First-principles data

compound	space group	method	result
MgPt6Sb	P4/mmm	r2SCAN	unscreened plasma energy of the conduction electrons 3.38 eV; energy of the lowest plasmon mode 23.27 eV; absorptance averaged over the solar spectrum in the opaque limit 41 %; VLT (10 nm film) 10 %; width of the hyperbolic region 0.00 eV; average interband ε₂ between 800 and 2500 nm 28
Ca8PtZn2	C2/m	r2SCAN	unscreened plasma energy of the conduction electrons 2.73 eV; minimum unscreened plasma energy over polarizations 2.59 eV; energy of the lowest plasmon mode 9.93 eV; −ε_1/ε_2 at 633 nm 0.81; absorptance averaged over the solar spectrum in the opaque limit 36 %; VLT (10 nm film) 46 %